DFT results

We ran rev-vdW-DF2 on Pt(MeCp)Me3 adsorbed on TiN(111), with a full layer of O in the places of the next N (1.08 intact molecules per nm²) (remark: an idealized termination; a bond of the surface opens) and found that its shortest bond from adsorbate Pt to surface Ti is 2.79 Å.